| formula | symmetry | system | theory | result |
|---|---|---|---|---|
| 3R-tantalum disulphide | R3m | - | optB88-vdW | N(E) within ~0.2 eV of E_F 0.800 states/eV per atom; ⟨v_F⟩ 2.529 10⁵ m/s |
| NiSn | P6₃/mmc | - | HSEsol | N(E) within ~0.2 eV of E_F 0.378 states/eV per atom; ⟨v_F⟩ 9.714 10⁵ m/s |
| SnGe₂ | P3̄m1 | -0.5% biaxial strain parallel to (0001) | HSE12 | N(E) within ~0.2 eV of E_F 0.015 states/eV per atom; total energy per atom referenced to zero strain 0.600 meV per atom; average in-plane stress (tensile positive) -0.743 GPa |
| ZnPd₂Cu | Fm3̄m | using the MgPd₂Cu cell parameters | HSE06 | N(E) within ~0.2 eV of E_F 0.126 states/eV per atom |
| Ti4TaV3Mn2 | Amm2 | - | HSE03+SOC | N(E) within ~0.2 eV of E_F 0.889 states/eV per atom |
| LaPd₂Si | R3̄m | - | TM | N(E) within ~0.2 eV of E_F 0.542 states/eV per atom; ⟨v_F⟩ 5.514 10⁵ m/s |
| copper indium ditelluride | R3m | - | HSE06 | N(E) within ~0.2 eV of E_F 0.024 states/eV per atom |
| Ir₂Ag₅ | C2/m | - | PBEsol | N(E) within ~0.2 eV of E_F 0.837 states/eV per atom |